formula & symmetry & system & method & remark & formation energy from the elements [eV per atom] \\
\hline
Mg3Cd3SeSTe4 & Cm & - & PBEsol & - & -0.7 \\
Ag$_{3}$Cl$_{4}$F$_{2}$ & Imm2 & - & r²SCAN+D4 & doubtful: it includes the strain energy of another functional's geometry & -0.7 \\
TlAlPo$_{2}$ & I4/mcm & - & SCAN+rVV10 & doubtful: it includes the strain energy of another functional's geometry & -0.2 \\
Mo$_{2}$CoNi$_{2}$Si$_{4}$ & Imm2 & - & optB88-vdW & doubtful: it includes the strain energy of another functional's geometry & -0.1 \\
Bi$_{2}$AsSe & R$\bar{3}$m & - & r²SCAN+D3(BJ)+SOC & doubtful: it includes the strain energy of another functional's geometry & -0.1 \\
Ca$_{6}$ZnAl & I4/mmm & - & PET-OMat-S (machine-learned potential) & - & -0.1 \\
ZnSnO$_{3}$ (zinc tin trioxide) & Pnc2 & - & HSE06 & - & -1.5 \\
BaPbSr$_{2}$Hf$_{2}$S$_{8}$ & Amm2 & - & HSE06 & - & -1.8 \\
Mo$_{3}$Re$_{2}$S$_{10}$ & Cm & sheet, 1 layer thick & r²SCAN+D3(BJ) & - & -0.7 \\
Rb$_{2}$Sb$_{2}$Al$_{2}$O$_{7}$ & P$\bar{3}$m1 & - & PBEsol+D3(BJ) & doubtful: it includes the strain energy of another functional's geometry & -2.1 \\
HfTi$_{2}$VSe$_{8}$ & P2/m & sheet, 1 layer thick & r²SCAN & doubtful: it includes the strain energy of another functional's geometry & -1.2 \\
Zr$_{3}$AlN & Cmcm & - & r²SCAN+D3(BJ)-ATM & - & -1.1 \\